Calculated properties

PuRu2 (space group Fd-3m)
functional: SOGGA
net magnetic moment μ: 1.34 μ_B/atom

orthorhombic Ca2MgAu2 (space group Immm, orthorhombic)
functional: PET-OMat-S (machine-learned potential)
compression modulus: 50 GPa

Au3Ge (space group Pmmn)
functional: PET-OMat-S (machine-learned potential)
ΔHf: 0.03 eV atom⁻¹

Sr3PbH2 (space group Cmcm)
functional: DFT (r2SCAN)
compression modulus: 28 GPa

monoclinic ordered RbTe0.75Se0.25 (space group Pm, monoclinic)
functional: TASK
calculated smallest direct gap: 1.801 eV

tetragonal MgCd2Zn2O5 (space group I-4m2, tetragonal), biaxial ε∥ = +0.8%, (001) plane
functional: DFT (r2SCAN)
median optical excitation energy: 6.331 eV
E_strain: 0.359 meV atom⁻¹
average in-plane stress (tensile positive): 0.546 GPa

tetragonal Ba5In (space group P4/mmm, tetragonal), uniaxial strain ε = +2% along [100]
functional: DFT (PBEsol)
atomic volume: 51.6 Å^3/atom

tetragonal Mn2CoGa3 (space group P4/mmm, tetragonal)
functional: PET-OMat-S (machine-learned potential)
atomic volume: 13.0 Å^3/atom

monoclinic Y2ScAlN4 (space group C2/m, monoclinic)
functional: hybrid DFT (HSE06)
calculated smallest direct gap: 2.367 eV

rhombohedral Co2NiAl2 (space group R3m, rhombohedral)
functional: hybrid DFT (HSE06)
N(E) within ~0.2 eV of EF: 0.345 states/eV per atom
spin polarisation of the electronic states near the Fermi level: -39.81 %
maximum spin magnetic moment on a single atom: 1.926 μB

monoclinic Ir3Rh3Pt2Al8 (space group C2/m, monoclinic)
functional: PET-MAD-S 1.6 (machine-learned potential)
remark: doubtful: it relaxed to a cell whose proportions differ from the given one's by over 8%; without LO-TO splitting
highest Γ-point phonon frequency: 345 1/cm

cubic krypton (space group Fm-3m, cubic), 8 GPa
functional: rVV10
calculated bandgap: 7.39 eV
experiment: Kr (solid, Fm-3m) at ambient pressure: band gap = 11.6 eV (single crystal)

monoclinic Mg2Ni10As3P (space group C2, monoclinic), biaxial ε∥ = +1.5%, (010) plane
functional: WC
N(E) within ~0.4 eV of EF: 0.644 states/eV per atom

rhombohedral TaMo2Ni (space group R-3m, rhombohedral)
functional: DFT (r2SCAN)
N(E) within ~0.2 eV of EF: 0.897 states/eV per atom
⟨vF⟩: 3.941 10⁵ m/s

rhombohedral Ni3Al3Si (space group R-3m, rhombohedral)
functional: PET-OMat-S (machine-learned potential)
G_Hill: 77.78 GPa
Hill-averaged Young's modulus: 198.3 GPa
stiffness matrix element C11: 271.3 GPa
stiffness matrix element C12: 102.7 GPa
stiffness matrix element C13: 76.11 GPa
stiffness matrix element C33: 271.8 GPa

rhombohedral Cu2NiMoO6 (space group R3, rhombohedral), keeping the Mn2NiMoO6 lattice
functional: optB88-vdW
calculated bandgap: 0.00 eV

triclinic C6H11NO5 (space group P1, triclinic), uniaxial strain ε = +1% along [010]
functional: MS-PBEl
calculated bandgap: 5.37 eV

rhombohedral Cu3NbS3Se (space group R3m, rhombohedral)
functional: PET-OMat-S (machine-learned potential)
ΔHf: -0.59 eV atom⁻¹

BiTaSe4 (space group C2/m)
functional: r2SCAN+D3(BJ)
N(E) within ~0.2 eV of EF: 0.112 states/eV per atom

rhombohedral Y3ScO6 (space group R-3, rhombohedral), 16 GPa
functional: DFT (r2SCAN)
calculated bandgap: 5.56 eV

monoclinic ZrMoSn2S8 (space group C2/m, monoclinic), uniaxial strain ε = -1.2% along [100]
functional: PET-MAD-S 1.6 (machine-learned potential)
atomic volume: 23.2 Å^3/atom

orthorhombic LaTaN2O (space group Fmmm, orthorhombic), biaxial ε∥ = -0.75%, (001) plane
functional: hybrid DFT (HSE06)
calculated bandgap: 1.67 eV
experiment: unstrained LaTaN2O (perovskite): optical gap = 2.0 eV (powder, 298 K, diffuse reflectance onset)

tetragonal MgInSnSb (space group P4mm, tetragonal), +1.5% [001] uniaxial strain, lateral dimensions fixed
functional: DFT (PBEsol)
remark: doubtful
N(E) within ~0.2 eV of EF: 0.424 states/eV per atom
⟨vF⟩: 9.281 10⁵ m/s

cubic Ca2C (space group Fm-3m, cubic)
functional: AK13
calculated bandgap: 0.45 eV